crystal	case	theory	wire-grid polarizer extinction ratio at 273 nm [dB]	273 nm transmittance as a wire-grid polarizer [%]
trirutile nickel(II) antimonate	gap: own, wavelength: 273, period: 110, width: 33, height: 165	Meep, on r2SCAN+U	8.4	72